Calculated properties

Calculations on Al3Zr (space group I4/mmm) (0.2 at.% excess Zr, D023 structure) with r2SCAN + dilute-defect thermodynamics (remark: this method missed its lab check on diffusion in compounds; a lower path may exist) yield an apparent c-axis diffusion activation energy at 300 °C, Al antisite–vacancy complex mechanism, formation plus migration of 11.60 eV, an effective activation energy for divacancy-mediated diffusion along the c axis at 300 °C (formation + migration) of 6.85 eV, an effective activation energy of Al interstitial diffusion along the c axis at 300 °C (formation + migration) of 4.09 eV and an effective activation energy of Zr interstitial diffusion along the c axis at 300 °C (formation + migration) of 6.98 eV.
Calculations on one K atom on suspended single-layer 1T-HfS$_2$ with a closest-spaced pair of V_S, one per face (where the adatom comes to rest) with r2SCAN+rVV10 (remark: this method missed its lab check) yield a distance from the sheet's mid-plane of 3.34 Å.
Calculations on Al-substituted wurtzite Ga$_{0.75}$Sc$_{0.25}$N (50% cation-site substitution) (no applied stress, one quasirandom Al$_{24}$Sc$_{12}$Ga$_{12}$N$_{48}$ supercell, single-domain homogeneous reversal by way of the h-BN-type structure) with DFT (r2SCAN) (remark: the same calculation in r2SCAN+rVV10 missed its lab check; real films switch at far lower fields) yield a homogeneous-switching coercive field from the path's steepest slope, forward of 22.2 MV/cm and a homogeneous-switching coercive field from the path's steepest slope, backward of 21.6 MV/cm.
With HSE06 on r2SCAN+rVV10 geometries, we obtain for rock salt GaN with Zn on 4.17% of the cation sites and Ti on 4.17% of the cation sites (stress-free, one quasi-random Ga44Zn2Ti2N48 cell) (remark: not checked against measurements) a ΔE$_{VBM}$ with respect to the wurtzite phase (aligned at anion sites) of 0.18 eV and a CBM relative to wurtzite CBM (aligned at the anions) of -1.07 eV.
Calculations on the gas-phase dissociative ionization e⁻ + Zr(NH2)(NMe2)2 → Zr(NMe2)2⁺ + NH2 + 2 e⁻ with B2GP-PLYP-D3(BJ)//ωB97X-D3(BJ) (remark: not checked against measurements) yield a thermochemical reaction threshold ΔE(0 K) of 9.83 eV.
Calculations on Cl_S in free-standing monolayer 2H-WS$_2$ under 2% biaxial compressive strain with hybrid DFT (HSE06) (remark: such values missed their lab check) yield a transition level ε(0/+1) measured from the VBM of 1.54 eV, a transition level ε(0/+1) measured down from the CBM of 1.01 eV, a (+1/0) transition level referenced to vacuum of -4.50 eV, a transition level ε(-1/0) measured from the VBM of 2.30 eV, a transition level ε(-1/0) measured down from the CBM of 0.25 eV and a (0/-1) transition level referenced to vacuum of -3.73 eV.
With binary-encounter-Bethe (BEB) theory on Hartree-Fock orbitals with an ωB97M-V threshold, we obtain for gaseous ZnMe(tBu) (name: (tert-butyl)(methyl)zinc) (remark: not checked against measurements) a Maxwellian EII rate coefficient at kT_e = 2 eV of 4.9e-16 m³/s, a Maxwellian EII rate coefficient at kT_e = 3 eV of 3.5e-15 m³/s, a Maxwellian EII rate coefficient at kT_e = 5 eV of 2.2e-14 m³/s and a Maxwellian EII rate coefficient at kT_e = 10 eV of 1.1e-13 m³/s.
Calculations on the gas-phase reaction GeH3(NH2) → GeH3 + NH2 with CCSD(T)//PBE0-D3(BJ) (remark: not checked against measurements) yield a bond strength as the dissociation enthalpy at T = 298 K of 349.4 kJ mol⁻¹.
Calculations on a substitutional carbon impurity at the aluminum site in w-AlN (+1 charge state, 1 × 10²⁰ defects per cm³, at 300 K within the relaxation time approximation, excluding scattering by free carriers) with r2SCAN + T-matrix and Boltzmann transport (remark: this method missed its lab check on dopants that give free carriers; the defect's scattering is probably a little low) yield a phonon frequency at 50% cumulative lattice thermal conductivity of 4.1 THz and a phonon mean-free-path threshold below which 50% of heat conduction occurs of 500 nm.
Calculations on the reaction [C4H9S]* + HfCl4 → Cl* + [C4H9S]HfCl3 at a full inhibitor layer of butanethiol (bound by BuSH + OH* → C4H9S* + H2O; 5.2 per nm²) on amorphous InGaZnO$_4$ surface with an OH density of 6.9 nm⁻² (lateral cell area 1.16 nm², under 10 Pa of gas) with transition-state theory on optB88-vdW//r2SCAN+rVV10 (remark: not checked against measurements; from a constrained structure, not a true saddle; in the adsorbed product the ligand only bridges to the surface; one patch of a glass that a learned potential made; the separated products may be too high; the slab has a lower form; with estimated vibrations) yield a log10 of the net turnover frequency in s⁻¹ at 150 °C, neglecting competing reactions of 0.2, a log10 of the net turnover frequency in s⁻¹ at 250 °C, neglecting competing reactions of 0.4 and a log10 of the net turnover frequency in s⁻¹ at 350 °C, neglecting competing reactions of 0.1.
Calculations on the etch step (*Si)2(*SiF)SiF + H2O(g) → (*Si)2(*SiF)Si(OH) + HF(g) (H2O replacing F) on Si(100)-(2×1), with one F on each dimer atom (1.18 nm² cell) with r2SCAN+rVV10 yield a length of the newly formed Si–O bond in the product of 1.64 Å.
Calculations on the gas-phase reaction Ga(NEt2)3 → Ga(NHEt)(NEt2)2 + C2H4 with transition-state theory on ωB97M-V//PBE0-D3(BJ) (remark: not checked against measurements) yield a log10 of the high-pressure-limit unimolecular rate constant k∞ in s⁻¹ at 200 °C of -16.7, a log10 of the high-pressure-limit unimolecular rate constant k∞ in s⁻¹ at 300 °C of -11.5 and a log10 of the high-pressure-limit unimolecular rate constant k∞ in s⁻¹ at 400 °C of -7.7.
With hybrid DFT (HSE06), we obtain for polar orthorhombic (Pca21) ZrO$_2$ with Mg on 6.25% of the cation sites and compensating vacancies on 3.12% of the O sites (zero stress, single Zr$_{30}$Mg$_2$O$_{62}$ SQS, single domain, axis 1 ∥ long axis, axis 3 ∥ P (fluorite reference)) (remark: not checked against measurements) a C44 of 69 GPa, a C55 of 63 GPa and a C66 of 89 GPa.
Calculations on N/Cu(110) with 2.8 N atoms nm⁻² adsorbed on the originally clean surface (0.72 nm^2 surface supercell) with r2SCAN+rVV10 (remark: this method missed its lab check on level shifts) yield a φ of 4.63 eV and a Φ(modified) − Φ(unmodified) of 0.08 eV.
With harmonic transition-state theory on optB88-vdW//rev-vdW-DF2, we obtain for the reaction cyclo[C(C(CH2)(CH3))CHCHC(CH3)CHCH]* + O* → cyclo[C(C(CH)(CH3))CHCHC(CH3)CHCH]* + OH* on Ru(10-11) (remark: the same calculation in rev-vdW-DF2 missed its lab check on barriers) a lg(k$_f$/s⁻¹) at 200 °C, site-normalised, unit coverages of -0.6, a lg(k$_f$/s⁻¹) at 300 °C, site-normalised, unit coverages of 1.8, a lg(k$_f$/s⁻¹) at 400 °C, site-normalised, unit coverages of 3.5 and a log10 of the backward rate constant in site⁻¹ s⁻¹ at 300 °C and unit coverages of 4.6.
Calculations on Re segregant at the Σ3 (111)[1-10] STGB in bcc Mo (0.69 nm² per solute atom) with RPBE (remark: only its sign in r2SCAN was checked against measurements) yield a free-surface minus interface segregation energy per solute atom (Rice-Wang, negative = embrittling), with the most stable site on either fracture surface of 0.20 eV.
With r2SCAN+rVV10, we obtain for SiH3(NMe2) adsorbed on bare Ir(111) (coverage 0.98 per nm², reacted: split into SiC2H6N (on Ir) and 3 × H (on Ir), 3 Si-H bonds opened) a nonlocal dispersion contribution to the adsorption energy of -0.49 eV.
Calculations on an O atom (bonded to 3 Hf at 1.99 to 2.14 Å; 2.0 Å into the amorphous HfO2 from the interface) in a stack of GaAs(110) with an overlayer of HfO$_2$ with hybrid DFT (HSE06) (remark: one small model of the interface) yield a ground-state intrinsic atomic orbital charge q$_{IAO}$ of O of -0.73 e.
With r2SCAN on r2SCAN+rVV10 geometries, we obtain for an isolated slab of 6 cation layers cleaved from bulk rutile TiO$_2$ (P42/mnm) along the (101) plane (clean film held at +2% biaxial lattice strain) (remark: not checked against measurements) an E$_{surf}$ (mean of both faces, relative to the equally strained crystal) of 1.18 J/m^2 and an absolute vacuum-level difference between the two surfaces of 0.01 eV.
With DFT (r2SCAN), we obtain for H in an interstitial site of the Σ3 (112)[1-10] symmetrical tilt boundary in CsCl-structured RuAl (most energetically favourable interstice, solute density of one atom per 0.87 nm²) (remark: not checked against measurements; the host has moments that may be an artifact) an energy of the segregated solute minus that of the solute at an interstitial site in bulk RuAl of -0.28 eV.
With scalar-relativistic MP2, we obtain for a pair of neutral Br and Ta atoms in vacuum (for the lowest-energy unrestricted determinant found) (remark: less sure, as one determinant describes the pair poorly; unlike r2SCAN's) an excess of α over β electrons at an interatomic distance of 2 Å of 2.
With rev-vdW-DF2//r2SCAN+rVV10, we obtain for the reaction CF3COOH → O2CCF3* + H* on amorphous Al$_2$O$_3$ surface with an OH density of 7.2 nm⁻² (simulation cell cross-section 1.11 nm²) (remark: not checked against measurements; one patch of a glass that a learned potential made; other bonds change too; the product is barely a minimum; the slab has a lower form) a reaction energy before product desorption, relative to the separated reactants of -1.19 eV.
Calculations on diffusion of interstitial silver in tetragonal Mo$_2$N (space group I4$_1$/amd, No. 141) with HSE06 on r2SCAN geometries (remark: not checked against measurements; the host's order may not be its lowest; the perfect host can distort, which makes this less sure; a lower, rearranged form of the interstitial may be missing; a hybrid on so coarse a k-mesh is unreliable in a metal) yield a migration barrier in all three dimensions of 2.02 eV.
Calculations on Si3Ge (P-4m2) with Bi on 0.694% of the Si sites (2.5×10²⁰ cm⁻³) (ordered alloy, periodic array of neutral dopants, site beside 2 Si and 2 Ge, at the undoped r2SCAN lattice, a competing form, moved to the site beside 4 Si, site symmetry -42m) with DFT (r2SCAN) (remark: not checked against measurements) yield an energy relative to the preferred form with site symmetry mm2 of 0.13 eV, a mean Bi nearest-neighbour bond length of 2.630 Å and a displacement of the Bi atom from its ideal lattice site of 0.00 Å.
Calculations on the reaction O-H* + ZnEt2 → O-ZnEt* + C2H6 (first ligand exchange) on hydroxylated wurtzite ZnO(0001) surface with a bridging OH density of 5.6 nm⁻² (periodic surface cell, 1.08 nm²) with RPBE//r2SCAN+rVV10 (remark: not checked against measurements; the polar slab has an unscreened field) yield a precursor-state adsorption energy before reaction (negative = bound) of 0.36 eV, an E$_{rxn}$ at the most stable site found (separated products vs. separated reactants) of -0.88 eV and a reaction energy to the adsorbed product state, referenced to the separated reactants, before desorption of -0.77 eV.
With r2SCAN on HSE06 geometries, we obtain for interstitial C in α-quartz SiO2 (space group P3221) (charge -1, spin 1/2, about C1 symmetry, nucleus: O with 2 Si at 1.60 to 1.63 Å, 2.83 Å from the atom with the most spin) a quadrupolar coupling constant χ of oxygen-17 of -4.76 MHz and a Voronoi spin population of the atom of 0.015 electrons.
Calculations on a free-standing (101) film of 3 cation layers cut from monoclinic (P21/c) ZrO2 (bare) with r2SCAN on r2SCAN+rVV10 geometries (remark: not checked against measurements; it may have no barrier to the lower form; only metastable) yield an E$_{surf}$ (mean of both faces) of 1.92 J/m^2, a relative energy ΔE referenced to monoclinic P21/c bulk of 1656.5 meV per cation and an absolute vacuum-level difference between the two surfaces of 0.01 eV.
Calculations on an O atom (bonded to 1 In and 3 Zn; 3.57 Å from the defect) at interstitial H (charge -1; as H on metal; nearest metals In at 1.9 Å, In at 1.9 Å, In at 3.1 Å, Zn at 3.1 Å and Zn at 3.2 Å) in amorphous indium zinc oxide with an atomic In:Zn ratio of 1:2 with LAK on r2SCAN geometries (remark: such values missed their lab check; a learned potential made the glass; usually not the lowest form at this charge) yield a C_Q(¹⁷O) of -2.93 MHz.
With CCSD(T)//ωB97X-D3(BJ), we obtain for the gas-phase ion-pair formation e⁻ + Si(iPr)Cl3 → SiCl3⁻ + iPr⁺ + e⁻ (remark: not checked against measurements) a thermochemical reaction threshold ΔE(0 K) of 8.30 eV.
With r2SCAN + Boltzmann transport with a constant mean free path, we obtain for FeB-type HfSi (space group Pnma, No. 62) (structure optimized with r2SCAN, axes chosen so that a > c > b) (remark: this method missed its lab check) a Hall carrier concentration n$_H$ at 295 K (from the magnitude of the mean R$_H$) of 0.594 ×10²² cm⁻³ and a Hall mobility μ$_H$ at 295 K per nanometer of mean free path of 3.32 cm2/V·s.
With ωB97M-V//ωB97X-D3(BJ), we obtain for the gas-phase dissociative electron attachment e⁻ + Htfac → CH3C(O)CHC(CF2)OH + F⁻ (parent molecule: trifluoroacetylacetone (enol)) (remark: not checked against measurements) a thermochemical reaction threshold ΔE(0 K) of 1.57 eV.
Calculations on the gas-phase dissociation Rh(CO)⁺ → Rh⁺ + CO with ωB97M-V//ωB97X-D3(BJ) (remark: not checked against measurements; an atom's spin-orbit lowering may be too small) yield a reaction energy for dissociation at 0 K of 1.57 eV.